amorphous HfO2 surface with an OH density of 6.7 nm⁻², reaction [C4H9S]* + HfCp(NMe2)3 → NMe2* + [C4H9S]Hf(C5H5)(NMe2)2 (HfCp(NMe2)3 = (cyclopentadienyl)tris(dimethylamido)hafnium) at a full inhibitor layer of butanethiol (bound by BuSH + OH* → C4H9S* + H2O; 3.3 per nm²), less one molecule per cell,, surface cell area 1.19 nm² by HSE06-D3(BJ)//r2SCAN+rVV10 (remark: not checked against measurements; in the adsorbed product the ligand only bridges to the surface; one patch of a glass that a learned potential made) → reaction energy (from the separated reactants to the adsorbed products) -0.33 eV